Calculated properties

According to DFT (r2SCAN), Mo substituting for Al at the Σ3 (111)[11̄0] symmetric tilt grain boundary in CsCl-type RuAl (1.62 solute atoms per nm²) (remark: not checked against measurements; the solute's site lies off the boundary plane) has a most-stable-site segregation energy, bulk RuAl same-site reference, negative when bound of 0.51 eV.